DFT results

TlCuMnTe2 (I-4m2) by r2SCAN+rVV10 => calculated least direct gap 0.80 eV, calculated band gap with spin-orbit coupling 0.40 eV